First-principles data

[HSE12s] Ni₃Pt (P6₃/mmc) (remark: doubtful: the cell isn't fully relaxed): density of states within about 0.4 eV of the Fermi level = 0.250 states/eV per atom, spin polarisation near the Fermi level = -18.60 %, largest spin moment on one atom = 1.048 μB
[HSEsol] Ir₄Cu (I4/m): density of states within about 0.2 eV of the Fermi level = 0.649 states/eV per atom